With rev-vdW-DF2, we obtain for Al_4 cluster on β-Si3N4(10-10) with 4.5 NH2 and 4.5 NH groups per nm² (unreacted with the surface) (remark: the same calculation in r2SCAN+rVV10 missed its lab check; may include a change of the surface itself) an energy of the heaped or upright form less the flat-lying form of 0.56 eV.